At the dielectric-dependent r2SCAN hybrid on r2SCAN geometries level, Ga-site Cd in the core of the 90° Ga-core Shockley partial in cubic GaAs (gallium monoarsenide) (F-43m) (Burgers vector 1/6⟨112⟩, line along ⟨110⟩, glide plane (111), core structure: glide set, with the double-period reconstruction, one defect per 16.0 Å of line) (remark: the same calculation in r2SCAN missed its lab check in Si; includes the potential of a charged line, which depends on the cell) shows a binding energy to the dislocation (positive = attractive) for a mid-gap Fermi level, charge state +1 at the core and -1 in the bulk of 0.33 eV. At the HSE06 on r2SCAN geometries level, substitutional Ti on the Ga site at a pure-edge threading dislocation (b = a) in hexagonal GaN (gallium mononitride) (P6_3mc) (Burgers vector 1/3⟨11-20⟩, line along [0001], glide plane (1-100), core structure: 8 ring, one defect per 10.4 Å of line) (remark: the same calculation in r2SCAN missed its lab check in Si; the clean core has a lower form, which was corrected for; the core shifts or is rebuilt, so it depends on the defects' spacing) shows a binding energy to the dislocation (positive = attractive) at a Fermi level 0.65 eV above the VBM of 0.89 eV and a binding energy to the dislocation (positive = attractive) at a Fermi level 2.84 eV above the VBM of 1.83 eV. At the r2SCAN level, interstitial gallium atom at a 90° Shockley partial dislocation in cubic Si (elemental silicon) (Fd-3m) (Burgers vector 1/6⟨112⟩, line along ⟨110⟩, glide plane (111), core structure: glide set, with the single-period reconstruction, one defect per 15.4 Å of line) (remark: this method missed its lab check; the clean core has a lower form, which was corrected for) shows a binding energy to the dislocation (positive = attractive) at a Fermi level 0.08 eV above the VBM of 0.90 eV and a binding energy to the dislocation (positive = attractive) at a Fermi level 0.59 eV above the VBM of 1.30 eV. At the HSE06 on r2SCAN geometries level, H interstitial at the c-screw threading dislocation of hexagonal AlN (aluminium nitride) (P6_3mc) (screw dislocation, b = [0001], line parallel to b, lowest-energy core configuration found, 1 defect per 10.0 Å of dislocation length) (remark: the same calculation in r2SCAN missed its lab check in Si) shows a binding energy to the dislocation in charge state +1 (positive = attractive) of 2.36 eV and a binding energy to the dislocation in charge state -1 (positive = attractive) of 2.47 eV. At the HSE06 on r2SCAN geometries level, O_P at the perfect screw dislocation in cubic InP (indium monophosphide) (F-43m) (Burgers vector 1/2⟨110⟩, line along ⟨110⟩, core structure: glide set, reconstructed with a double period, one defect per 16.7 Å of line) (remark: the same calculation in r2SCAN missed its lab check in Si) shows a binding energy to the dislocation (positive = attractive) at a Fermi level 0.55 eV above the VBM of 1.40 eV and a binding energy to the dislocation (positive = attractive) at a Fermi level 1.25 eV above the VBM of 1.97 eV. According to dielectric-dependent r2SCAN hybrid on r2SCAN geometries, substitutional Sc on the Si site at the Si-core 90° Shockley partial in the basal plane of hexagonal SiC (carborundum) (P6_3mc) (4H polytype, Burgers vector 1/3⟨1-100⟩, line along ⟨11-20⟩, glide plane (0001), core structure: glide set, with the double-period reconstruction, one defect per 12.3 Å of line) (remark: the same calculation in r2SCAN missed its lab check in Si) has a binding energy to the dislocation in charge state -1 (positive = attractive) of 1.53 eV.